First-principles data

Calculations on rhombohedral BePdF6 [R-3] with GGA-PBE yield a lowest Γ-point phonon frequency excluding acoustic modes (imaginary reported as negative) of 160.3 cm^-1.
Calculations on Hg substituting for Al (Hg_Al) (site 1 of 4) in monoclinic NaZrAl4 [Pm] (1 out of 16) with GGA-PBEsol yield a unit-cell parameter a of 5.120 angstrom, a cell length b of 2.984 angstrom, a c-axis length of 7.746 angstrom, an average distance from the dopant site to its 12 nearest neighbors of 3.051 angstrom and a change in cell volume per atom of 0.980 %.
Calculations on Mg2Hg2SeTe3 [Pm] with GGA-PBEsol yield a unit-cell parameter a of 7.753 angstrom, a cell length b of 4.532 angstrom, a c-axis length of 7.825 angstrom, a theoretical density of 5.843 g/cc, a mean nearest-neighbour (NN) spacing of 2.703 angstrom and a conventional-cell β of 109.6 deg.
Calculations on a sheet of Ga2SeS [P-3m1] (3 layers) with r2SCAN+D3(BJ) yield a theoretical lowest direct band-gap energy E_dir of 2.034 eV.
With GGA-PBE, we obtain for Al substituting for Ni in B20 NiSi [P213] (25% Al) a density of states N(E) averaged over approximately EF ± 0.4 eV of 0.410 states/eV per atom.
Calculations on orthorhombic ordered Hf0.75Ti0.25 [Imm2] with PET-MAD-S 1.6 (machine-learned potential) yield a mixing energy relative to Hf and Ti in the P63/mmc structure of 32.75 meV atom⁻¹.
With AM05, we obtain for Si substituting for P (Si_P) in rhombohedral Na4HgP2 [R-3m] (1 out of 8) (remark: doubtful: it includes the strain energy of another functional's geometry) a substitution energy E_sub of 1.95 eV.
With MACE-MPA-0 (machine-learned potential), we obtain for rhombohedral ordered LiTa0.75Nb0.25O3 [R3] a vt (polycrystal) of 3.421 km s⁻¹ and a Debye temperature ΘD from the average sound velocity of 508.2 K.
With PBE+D3(BJ), we obtain for monoclinic ordered BeBr0.5Cl1.5 [Cm] a mean Cl–neighbor distance (2 nearest neighbors) of 2.026 angstrom and a mean Br–neighbor distance (2 nearest neighbors) of 2.190 angstrom.
With optB88-vdW, we obtain for In substituting for Si (In_Si) in monoclinic ordered TiSi0.5Ge0.5 [C2/m] (with 25% indium) a density of states N(E) averaged over approximately EF ± 0.4 eV of 0.654 states/eV per atom.
With PET-OMat-S (machine-learned potential), we obtain for Bi substituting for Se (Bi_Se) in a sheet of TiSSe (1 out of 12) a substitution energy E_sub of 1.51 eV.
Calculations on the (10-10) face of aluminium nitride (AlN) (13.6 Å slab) with HSE06@PBE yield a theoretical bandgap of 4.02 eV. When bulk AlN (wurtzite, P63mc) is measured, the band gap is 5.9 eV (300 K).
With r²SCAN, we obtain for the (001) face of orthorhombic hafnium digermanide (HfGe2) [Cmcm] (9.4 Å slab) a density of states N(E) averaged over approximately EF ± 0.2 eV of 0.319 states/eV per atom.
With GGA-PBE, we obtain for a neutral Si vacancy defect (Vac_Si) (site 2 of 4) in rhombohedral PbSi4C5 [R3m] (periodic cell with 30 atoms) (remark: doubtful: the moment doesn't fit the electron count, so bands are partly filled on this k-mesh) a net spin magnetization integrated over the cell of 1.125 Bohr magnetons and a largest atomic spin magnetic moment of 0.275 Bohr magnetons.
With PBE+D3(BJ), we obtain for trigonal Hf3Se5S [P31m] a V/N of 23.9 Å3/atom.
With PBE+D3(BJ), we obtain for matlockite-type BaFI (100) [P4/nmm] (11.5 Å slab) (remark: doubtful: it includes the strain energy of another functional's geometry) a surface energy per unit area of 0.46 J m-2.
Calculations on orthorhombic Zr2NbCN2 [Imm2] with SevenNet-l3i5 (machine-learned potential) yield a lowest Γ-point phonon frequency excluding acoustic modes (imaginary reported as negative) of 125.7 cm^-1.
With Stillinger-Weber (force field), we obtain for monoclinic ordered Cd0.25Hg0.25Zn0.5S [Cm] (remark: without LO-TO splitting) a maximum zone-center phonon frequency (no LO-TO splitting) of 448 cm^-1.
Calculations on Ge substituting for P (Ge_P) (next to 3 Ga and 1 In) in monoclinic InGa2P3 [Cm] (in-plane biaxial strain of -3.6%, (11-20) orientation (pseudocubic {110}), 1-in-12 substitution) with PET-OMAD-S (machine-learned potential) yield a substitution energy E_sub of 1.31 eV.
Calculations on a two-dimensional crystal of trigonal NbNBr [P3m1] (2 ML) with PBE+D3(BJ) yield a density of states N(E) averaged over approximately EF ± 0.2 eV of 1.168 states/eV per atom.
With PBE+D3(BJ), we obtain for monoclinic AgBi2S3Br (010) [P2_1/m] (10.0 Å slab) a theoretical bandgap of 1.12 eV.
Calculations on rock-salt NaCl [Fm-3m] with PBE+D3 yield a theoretical lowest direct band-gap energy E_dir of 5.019 eV. When NaCl (Fm-3m) is measured, the band gap is 8.6 eV (298 K).
With GGA-PBE, we obtain for the (100) surface of SnSi2Ge3 [I-4m2] (8.1 Å film, hydrogen-capped) (remark: doubtful: it includes the strain energy of another functional's geometry) a surface energy referenced to the bulk and molecular H2 of 0.268 J m-2.
Calculations on a (010) surface slab of hafnium dioxide (HfO2) (thickness ≈ 8 Å, W substituted for the outermost Hf) with HSE06@PBE yield a theoretical bandgap of 2.85 eV.